Task: estimate the collision-limit rate theory on PBE0-D3(BJ)//ωB97X-D3(BJ) result for the gas-phase ligand exchange NbH3Cl2 + AlH3 → NbH4Cl + AlH2Cl (remark: not checked against measurements; no saddle was found, and the real rate may be far lower; the pair may be trapped as a complex).
Answer: log10 of an upper limit on the rate constant (cm³ molecule⁻¹ s⁻¹) at 100 °C in the high-pressure limit -15.2, log10 of an upper limit on the rate constant (cm³ molecule⁻¹ s⁻¹) at 200 °C in the high-pressure limit -13.6, log10 of an upper limit on the rate constant (cm³ molecule⁻¹ s⁻¹) at 300 °C in the high-pressure limit -12.6 and log10 of an upper limit on the rate constant (cm³ molecule⁻¹ s⁻¹) at 400 °C in the high-pressure limit -11.9

Q: What does collision-limit rate theory on PW6B95-D3(BJ)//ωB97X-D3(BJ) give for the gas-phase ligand exchange MoH(O)2Br + BH3 → MoH2(O)2 + BH2Br (remark: not checked against measurements; no saddle was found, and the real rate may be far lower; the pair may be trapped as a complex)?
A: The log10 of an upper limit on the rate constant (cm³ molecule⁻¹ s⁻¹) at 100 °C in the high-pressure limit is -18.4, the log10 of an upper limit on the rate constant (cm³ molecule⁻¹ s⁻¹) at 200 °C in the high-pressure limit is -16.4, the log10 of an upper limit on the rate constant (cm³ molecule⁻¹ s⁻¹) at 300 °C in the high-pressure limit is -15.1 and the log10 of an upper limit on the rate constant (cm³ molecule⁻¹ s⁻¹) at 400 °C in the high-pressure limit is -14.2.